formula; symmetry; case; theory; remark; result
hexagonal MoP (molybdenum phosphide); P-6m2, #187; freestanding nanowire (growth direction [2-1-10], diameter 0.58 nm), 6-atom Mo3P3 repeat unit; r2SCAN; "magnetic here, unlike the bulk, perhaps spuriously; functionals differ widely on its moments; its moments gain little, and may vanish with more k-points; another spin state competes"; N(EF) 0.569 states/(eV atom)
NiSi2; Fm-3m; randomly placed Ni vacancies, 2.9 per 100 lattice sites, or 9% of the Ni sites; LDA on PBEsol geometries; -; N(EF) 0.32 states/(eV atom)
orthorhombic NiSi (nickel monosilicide); Pnma, #62; random vacancies on the Si sublattice, 12% of Si sites, equivalent to 6.2 per 100 total lattice sites; LDA on PBEsol geometries; "many defects may have changed form on relaxing; a cell changed shape, which a film might not allow"; N(EF) 0.32 states/(eV atom)
tetragonal MoSi2 (molybdenum disilicide); I4/mmm, #139; freestanding nanowire (growth direction [001], diameter 0.63 nm), 18-atom Mo6Si12 repeat unit; r2SCAN; another spin state competes; N(EF) 0.752 states/(eV atom)
cubic Ir (iridium); Fm-3m, #225; freestanding 0.41 nm thick membrane with (110) surface orientation, made, 3 monolayers; r2SCAN; -; N(EF) 1.63 states/(eV atom)
cubic Al (aluminum); Fm-3m, #225; randomly distributed B interstitials, concentration of 5.8 per 100 host sites; LDA on PBEsol geometries; -; N(EF) 0.39 states/(eV atom)
Os2Al3; I4/mmm; antisite disorder, long-range order parameter 0.75, where 1 is ordered and 0 random, begun with parallel moments; LDA on PBEsol geometries; -; "N(EF) 0.37 states/(eV atom); excess energy per atom over the defect-free crystal 0.171 eV/atom"
CoSi; P213; free-standing 0.66 nm thick (100) film, 12 atomic layers, both faces Co/Si-terminated and cut 1.32 Å above the next Co/Si layer; RPBE on rescaled r2SCAN geometries; functionals differ widely on its moments; N(EF) 0.690 states/(eV atom)
cubic CoSi2 (cobalt disilicide); Fm-3m, #225; randomly distributed H interstitials, concentration of 2.9 per 100 host sites; r2SCAN on PBEsol geometries; -; N(EF) 0.28 states/(eV atom)
Ru2Al3; I4/mmm; randomly placed Al vacancies, 3.0 per 100 lattice sites, or 5% of the Al sites; PBEsol; -; N(EF) 0.41 states/(eV atom)
cubic TaC (tantalum monocarbide); Fm-3m, #225; random substitution of tantalum by aluminum, 6% of Ta sites, equivalent to 2.9 per 100 total lattice sites; LDA on PBEsol geometries; -; N(EF) 0.28 states/(eV atom)
cubic TiN (titanium mononitride); Fm-3m, #225; random substitution of nitrogen by carbon, 6% of N sites, equivalent to 2.9 per 100 total lattice sites; LDA on PBEsol geometries; -; N(EF) 0.38 states/(eV atom)
tetragonal FeSi2 (iron disilicide); P4/mmm, #123; random vacancies on the Fe sublattice, 19% of Fe sites, equivalent to 6.2 per 100 total lattice sites; PBEsol; -; N(EF) 0.27 states/(eV atom)
cubic TaN (tantalum mononitride); Fm-3m, #225; random substitution of nitrogen by chlorine, 12% of N sites, equivalent to 5.8 per 100 total lattice sites; r2SCAN on PBEsol geometries; "the perfect host distorts too; the lattice partly rebuilt itself on relaxing; a cell changed shape, which a film might not allow"; N(EF) 0.28 states/(eV atom)
PtAl; P213; free-standing 0.69 nm thick (110) film, 12 atomic layers, both faces Al-terminated and cut 0.65 Å above the next Al/Pt layer; PBEsol + non-self-consistent spin-orbit coupling on rescaled r2SCAN geometries; -; N(EF) 0.530 states/(eV atom)
amorphous Mo35Al65; -; melt-quenched; PBEsol; a learned potential made the glass; DOS at the Fermi level 0.49 states/(eV atom)
IrSi; Pnma; free-standing 0.95 nm diameter [100] nanowire, 28 atoms per repeat, as Ir14Si14; PBEsol + non-self-consistent spin-orbit coupling on rescaled r2SCAN geometries; -; N(EF) 0.623 states/(eV atom)
Al3Zr; I4/mmm; randomly placed Al atoms on Zr sites, D023 structure, 5.8 per 100 lattice sites, or 23% of the Zr sites; LDA on PBEsol geometries; -; N(EF) 0.36 states/(eV atom)
orthorhombic TiSi2 (titanium disilicide); Cmcm, #63; random vacancies on the Si sublattice, 9% of Si sites, equivalent to 6.1 per 100 total lattice sites; LDA on PBEsol geometries; -; N(EF) 0.41 states/(eV atom)
NbP; I41md; free-standing 1.21 nm diameter [100] nanowire, 24 atoms per repeat, as Nb12P12; r2SCAN; magnetic here, unlike the bulk, perhaps spuriously; N(EF) 0.350 states/(eV atom)
cubic Mo (molybdenum); Im-3m, #229; random substitution of molybdenum by phosphorus, concentration of 6.0 per 100 host sites; LDA on PBEsol geometries; -; N(EF) 0.61 states/(eV atom)
cubic RuAl (ruthenium aluminide); Pm-3m, #221; randomly distributed C interstitials, concentration of 6.1 per 100 host sites; r2SCAN on PBEsol geometries; -; N(EF) 0.50 states/(eV atom)
tetragonal Al3Hf; I4/mmm, #139; anti-site disordering, D0₂₂ structure, long-range order parameter S = 0.75, with 1 for perfect order and 0 for a random alloy; PBEsol; -; "N(EF) 0.43 states/(eV atom); excess energy per atom over the defect-free crystal 0.118 eV/atom"
cubic RhAl (rhodium aluminide); Pm-3m, #221; freestanding 1.05 nm thick membrane with (110) surface orientation, made, 5-atomic-layer slab, ordered F adsorption on the top side at a coverage of 8 × 10¹⁴ atoms/cm²; r2SCAN; -; DOS at EF per conductor atom 0.325 states/(eV atom)